1. polar orthorhombic (Pca21) ZrO2 with Sc on 6.25% of the cation sites and compensating vacancies on 1.56% of the O sites, (001) film at -1% biaxial strain, one quasi-random Zr30Sc2O63 cell: PBEsol (remark: not checked against measurements) cell parameter a 5.194 Å, unit-cell edge b 4.999 Å, c-axis lattice constant 5.115 Å
2. Cu (Fm-3m), Si migration by the vacancy mechanism, on Cu's site, paired with a vacancy of Cu: RPBE on r2SCAN geometries (remark: not checked against measurements) 3D migration barrier 0.64 eV, highest saddle-point energy for solute jumps, relative to the most stable solute–vacancy pair 0.64 eV, solute–vacancy binding enthalpy at 0 K (positive when the pair is bound) 0.11 eV
3. one N atom replacing one O atom in amorphous In-Zn oxide (In:Zn atomic ratio 1:2), substituting for O that had Zn neighbors at 1.92, 1.99 and 2.08 Å and one In at 2.10 Å, Fermi energy at the conduction band edge, with respect to ½N2 and ½O2: HISS (remark: a learned potential made the glass; not checked against measurements, and a related check on crystals missed; one site in one model) energy of formation for charge state +1 5.18 eV, energy of formation for charge state -1 3.64 eV
4. abstraction reaction GeCl2 + SiH3 → GeCl + SiH3Cl in the gas phase: transition-state theory with Eckart tunneling on CCSD(T)//ωB97X-D3(BJ) (remark: this method's rates of abstraction were about tenfold off measurements; overstated, as the saddle lies below the reactants; its basis overbinds saddles with such heavy atoms, so the barrier is probably too low) log10 of the bimolecular rate constant in cm³/(molecule·s) at 100 °C (high-pressure limit) -9.9, log10 of the bimolecular rate constant in cm³/(molecule·s) at 200 °C (high-pressure limit) -10.6, log10 of the bimolecular rate constant in cm³/(molecule·s) at 300 °C (high-pressure limit) -11.0, log10 of the bimolecular rate constant in cm³/(molecule·s) at 400 °C (high-pressure limit) -11.3
5. the reaction RuF4* → RuF3* + F* on Ru(0001): RPBE//rev-vdW-DF2 (remark: this method puts whole depositions too far uphill) energy of reaction with all species adsorbed separately -0.64 eV
6. thermal ALD of Mo on Mo(110) from MoH2(EtCp)2, then O2, then H2, doses: 10 Pa for 2 s then 100 Pa for 10 s then 100 Pa for 10 s, with 5 s purges: a mean-field microkinetic model on r2SCAN+rVV10//rev-vdW-DF2 (worse than guessing on published processes) (remark: this model missed its lab check; the precursor already loosens a ligand as it lands; the model has no sink for the precursor's carbon, so any that stays limits growth; saturation is unsure, as dense layers rebuild the surface; self-limited growth, with solid MoO2 favoured) net per-cycle Mo growth at 300 °C 1.5 atoms/nm², net per-cycle Mo growth at 400 °C 1.6 atoms/nm²
7. hydrogen-occupied oxygen vacancy (one H) in a-In-Ga-Zn-O, metal atomic ratio In:Ga:Zn = 5:1:6, averaged across sites: HISS (remark: a learned potential made the glass; not checked against measurements) ΔE per H for filling the vacancy from H2(g), q = 0 (empty) → +1 (filled), EF = E_CBM (negative = favorable) -0.35 eV, ΔE per H for filling the vacancy from H2(g), q = +2 (empty) → +1 (filled), EF = E_CBM (negative = favorable) -0.67 eV
8. LaF3(0001), reaction La* + 3 F* + 2 CH3OH(g) → La vacancy + LaF(OCH3)2(g) + 2 HF(g) at a top La atom (originally bonded to 9 F), A = 1.33 nm² per surface cell: HSE06-D3(BJ)//r2SCAN+rVV10 (remark: r2SCAN+rVV10 missed its lab check on which materials etch) overall reaction energy per atom removed 7.09 eV